Computed values

Cu (space group Fm-3m), +5.4% shear strain between [001] and [110]
functional: DFT (PBEsol)
electron-phonon coupling strength λ: 0.122
electronic mean free path at T = 300 K: 40.46 nm
measured: unstrained Cu (Fm-3m): electron–phonon coupling constant = 0.13 (tunnelling)

B2 RuAl (space group Pm-3m)
functional: r2SCAN meta-GGA
electron-phonon coupling strength λ: 0.382
electronic mean free path at T = 300 K: 8.887 nm

CoNiCuAl3 (space group P3m1), ε_biax = +1.6% in the (11-20) plane, all other strains zero
functional: DFT (PBEsol)
electron-phonon coupling strength λ: 0.218
electronic mean free path at T = 300 K: 16.04 nm

RuO2 (space group P42/mnm), +1.5% uniaxial strain along [100], other dimensions held
functional: r2SCAN meta-GGA
electron-phonon coupling strength λ: 0.705
electronic mean free path at T = 300 K: 5.165 nm

dhcp palladium (space group P6_3/mmc)
functional: r2SCAN meta-GGA
remark: doubtful
electron-phonon coupling strength λ: 0.595

K (space group Im-3m)
functional: r2SCAN meta-GGA
electron-phonon coupling strength λ: 0.109
electronic mean free path at T = 300 K: 64.37 nm
measured: electron–phonon coupling constant = 0.13 (recommended thermodynamic lambda)

TaWNb2P4 (space group Fmm2), on the lattice of TaWMo2P4
functional: r2SCAN meta-GGA
electron-phonon coupling strength λ: 0.194
electronic mean free path at T = 300 K: 13.58 nm

HfZrO (space group P3m1), shear strain of +2.4% between the [0001] and [1-100] directions
functional: r2SCAN meta-GGA
electron-phonon coupling strength λ: 0.351
electronic mean free path at T = 300 K: 7.830 nm

CrB-type scandium monosilicide
functional: r2SCAN meta-GGA
electron-phonon coupling strength λ: 0.239
electronic mean free path at T = 300 K: 9.192 nm

ZrAuCu4 (space group F-43m)
functional: r2SCAN meta-GGA
electron-phonon coupling strength λ: 0.568
electronic mean free path at T = 300 K: 3.472 nm

CaAlLaGa (space group F-43m), on the lattice of CaMgLaGa
functional: DFT (PBEsol)
electron-phonon coupling strength λ: 0.751
electronic mean free path at T = 300 K: 3.206 nm

CuGaAl (space group F-43m)
functional: r2SCAN meta-GGA
electron-phonon coupling strength λ: 0.328
electronic mean free path at T = 300 K: 20.18 nm

TaTiSi2 (space group Pmn2_1)
functional: r2SCAN meta-GGA
electron-phonon coupling strength λ: 0.412
electronic mean free path at T = 300 K: 5.714 nm

ZrHf3C4 (space group Cmmm), with the lattice vectors of ZrTa3C4
functional: r2SCAN meta-GGA
electron-phonon coupling strength λ: 0.155
electronic mean free path at T = 300 K: 32.36 nm

Hf4CN3 (space group Pm-3m)
functional: DFT (PBEsol)
electron-phonon coupling strength λ: 0.546
electronic mean free path at T = 300 K: 7.472 nm

La2ZnSi (space group Fm-3m), with the lattice vectors of La2AgSi
functional: DFT (PBEsol)
electron-phonon coupling strength λ: 0.502
electronic mean free path at T = 300 K: 5.278 nm

Zr2NbMoN4 (space group Pmm2)
functional: r2SCAN meta-GGA
electron-phonon coupling strength λ: 0.669
electronic mean free path at T = 300 K: 2.894 nm

NbWAl (space group Imma)
functional: r2SCAN meta-GGA
electron-phonon coupling strength λ: 0.550
electronic mean free path at T = 300 K: 3.591 nm

Ti6PtGa (space group Pm-3)
functional: r2SCAN meta-GGA
electron-phonon coupling strength λ: 0.476
electronic mean free path at T = 300 K: 2.305 nm

Nb2NiSi2 (space group Immm)
functional: r2SCAN meta-GGA
electron-phonon coupling strength λ: 0.167
electronic mean free path at T = 300 K: 12.56 nm

VW (space group Fd-3m), 2/2 SL
functional: r2SCAN meta-GGA
electron-phonon coupling strength λ: 0.471
electronic mean free path at T = 300 K: 7.705 nm

ZrTiC (space group Pmmn)
functional: DFT (PBEsol)
electron-phonon coupling strength λ: 0.476
electronic mean free path at T = 300 K: 4.306 nm

W6ZnSi (space group Pm-3)
functional: r2SCAN meta-GGA
electron-phonon coupling strength λ: 0.453
electronic mean free path at T = 300 K: 6.096 nm

Mg2Y (space group Fd-3m)
functional: DFT (PBEsol)
electron-phonon coupling strength λ: 0.518
electronic mean free path at T = 300 K: 2.894 nm

Co2HfSi2 (space group I4/mmm), (100) biaxial strain, ε = +3%
functional: DFT (PBEsol)
electron-phonon coupling strength λ: 0.232
electronic mean free path at T = 300 K: 9.248 nm

Ta5TiN6 (space group Imm2)
functional: r2SCAN meta-GGA
electron-phonon coupling strength λ: 0.223
electronic mean free path at T = 300 K: 16.01 nm

Ti3GaB4 (space group Pmmm)
functional: r2SCAN meta-GGA
electron-phonon coupling strength λ: 0.268
electronic mean free path at T = 300 K: 8.466 nm

RuRh7 (space group Fm-3m), with the lattice vectors of RuPt7
functional: DFT (PBEsol)
electron-phonon coupling strength λ: 0.538
electronic mean free path at T = 300 K: 4.269 nm

TaPt2 (space group Cmcm)
functional: DFT (PBEsol)
electron-phonon coupling strength λ: 0.351
electronic mean free path at T = 300 K: 8.076 nm

W2TaSi6 (space group Fmmm)
functional: r2SCAN meta-GGA
electron-phonon coupling strength λ: 0.233
electronic mean free path at T = 300 K: 12.74 nm

SrYPt2 (space group Amm2)
functional: r2SCAN meta-GGA
electron-phonon coupling strength λ: 0.206
electronic mean free path at T = 300 K: 12.42 nm

MoRu3 (space group Pmm2)
functional: r2SCAN meta-GGA
electron-phonon coupling strength λ: 0.745
electronic mean free path at T = 300 K: 4.632 nm